First-principles data

C8H12P4 (P-1, No. 2) (at 1.5 GPa) was studied in rVV10, where its unit cell dimension a equals 5.385 Å, its b lattice parameter equals 6.331 Å, its unit cell dimension c equals 7.975 Å, its density equals 1.472 g/cc, its average distance from each atom to its closest neighbor equals 1.263 Å and its shortest C–neighbor distance in the first coordination shell equals 1.094 Å.
CuSb (P2_1/m, No. 11) was studied in HSE, where its computed bandgap equals 0.00 eV.
Mg4La2PtCd (Amm2, No. 38) was studied in HSE (remark: without LO-TO splitting), where its highest phonon wavenumber at q = 0 (without LO–TO splitting) equals 265 cm⁻¹.
Ta3VC4 (Pm-3m, No. 221) (+0.8% uniaxial strain along [001]) was studied in AM05, where its DOS near EF (about ±0.2 eV) equals 0.443 states/eV per atom.
Ti5Ir (Cmmm, No. 65) was studied in r²SCAN, where its computed bandgap equals 0.00 eV.
Within AM05, BaAg2As2 (I4/mmm, No. 139) is found to have a computed bandgap of 0.00 eV.
GaSb (Pa-3, No. 205) was studied in GGA-PBEsol, where its atomic volume equals 26.0 Å^3/atom.
Within GGA-PBEsol, Ni3Cu4 (R3m, No. 160) is found to have a total magnetic moment per atom of 0.09 μB/atom.